Formula  Symmetry  System  Method  Remark  Result
TaCo3  I4/mmm  Mo substituting for Ta, 12.5% Mo  GGA-PBEsol  -  a-axis lattice constant 3.595 Å; c lattice constant 7.237 Å; mean dopant–neighbour distance over the 12 closest atoms 2.518 Å; relative change in volume per atom -0.639 %
diamond (C)  -  substitutional Se, 1 in 54  r2SCAN meta-GGA  -  a-axis lattice constant 3.615 Å; mean dopant–neighbour distance over the 4 closest atoms 1.831 Å; relative change in volume per atom 4.390 %
IrRh  R-3m  Cu-on-Ir substitution, 1 in 16  r2SCAN meta-GGA  -  a-axis lattice constant 2.699 Å; c lattice constant 13.21 Å; mean dopant–neighbour distance over the 12 closest atoms 2.706 Å; relative change in volume per atom -0.480 %
Ru2Co2NiAl5  Amm2  -  r2SCAN meta-GGA  -  a-axis lattice constant 2.978 Å; b-axis lattice constant 4.054 Å; c lattice constant 20.31 Å; density ρ 6.958 g/cm3; average nearest-neighbor distance 2.470 Å; shortest interatomic contact 2.418 Å
Hf4ZrS5Se5  P3m1  I substituting for Se (site 4 of 5), 1 in 15  r²SCAN+D3(BJ)  -  a-axis lattice constant 3.700 Å; c lattice constant 30.42 Å; mean dopant–neighbour distance over the 3 closest atoms 2.979 Å; relative change in volume per atom 0.868 %
Ga4VO8  C2/m  Si substituting for Ga (4-fold site), 1 in 8  r2SCAN meta-GGA  -  a-axis lattice constant 12.19 Å; b-axis lattice constant 2.981 Å; c lattice constant 9.483 Å; mean dopant–neighbour distance over the 4 closest atoms 1.648 Å; relative change in volume per atom -0.586 %
La2Au3ZnGa4  P-4m2  -  r2SCAN meta-GGA  -  a-axis lattice constant 4.400 Å; c lattice constant 10.61 Å
TiW2Mn  F-43m  -  GGA-PBEsol  -  a-axis lattice constant 6.109 Å; density ρ 13.71 g/cm3; average nearest-neighbor distance 2.645 Å; shortest interatomic contact 2.645 Å
Ag<sub>3</sub>ZnIn<sub>8</sub>  -  (111) slab, about 11 Å thick  GGA-PBEsol  -  a-axis lattice constant 9.240 Å; average nearest-neighbor distance 2.814 Å; thickness t measured between outermost atomic centres 9.434 Å
Mn<sub>2</sub>FeGe  -  (110) slab, about 8 Å thick  GGA-PBEsol  doubtful  a-axis lattice constant 3.983 Å; b-axis lattice constant 5.633 Å; average nearest-neighbor distance 2.382 Å; thickness t measured between outermost atomic centres 6.309 Å
MgCd<sub>5</sub>S<sub>6</sub>  R3  Sb-on-S substitution (site 4 of 4), 4.17% Sb  r2SCAN meta-GGA  -  a-axis lattice constant 7.181 Å; c lattice constant 20.38 Å; mean dopant–neighbour distance over the 4 closest atoms 2.759 Å; relative change in volume per atom 1.456 %
Ti<sub>2</sub>Ta<sub>2</sub>CoAl<sub>7</sub>  Imm2  -  r2SCAN meta-GGA  -  a-axis lattice constant 3.930 Å; b-axis lattice constant 3.932 Å; c lattice constant 23.81 Å
Ti3Ru4Al  Fmmm  -  r2SCAN meta-GGA  -  a-axis lattice constant 6.083 Å; b-axis lattice constant 6.089 Å; c lattice constant 12.19 Å; density ρ 8.455 g/cm3; average nearest-neighbor distance 2.614 Å; Ru–neighbour distance averaged over the 8 closest atoms 2.637 Å
Ca<sub>3</sub>IrAl<sub>3</sub>Si<sub>2</sub>  -  (10-10) slab, about 12 Å thick (on the ordered crystal's own axes)  GGA-PBEsol  -  a-axis lattice constant 4.303 Å; b-axis lattice constant 6.843 Å; average nearest-neighbor distance 2.713 Å; thickness t measured between outermost atomic centres 11.05 Å
Hf5Ge3  P63/mcm  Nb substituting for Hf (8-fold site), 1 in 20  r2SCAN meta-GGA  -  a-axis lattice constant 7.946 Å; c lattice constant 5.518 Å; mean dopant–neighbour distance over the 8 closest atoms 2.781 Å; relative change in volume per atom -0.560 %
MgSc6SnN8  P-42m  Nb substituting for Sn, 1 in 4  r2SCAN meta-GGA  -  a-axis lattice constant 4.874 Å; c lattice constant 9.676 Å; mean dopant–neighbour distance over the 4 closest atoms 1.971 Å; relative change in volume per atom -0.242 %